DFT results

Ru(0001), with a quarter layer of O in hcp hollows (2×2), surface Ru atom (bonded to O and 9 Ru, and to 2 C of the adsorbate; 0.9 Å below the adsorbate-free surface's top heavy atom; one of 3 alike) beside intact adsorbed benzene, coverage 0.99 per nm² / PBEsol ΔSCF on r2SCAN+rVV10 geometries (remark: its lab check passed, but had no case like this) / Ru 3d5/2 core-level binding energy relative to E_F (calibrated against one experimental peak) 280.08 eV / Ru 3d5/2 binding energy shift relative to the substrate peak 0.09 eV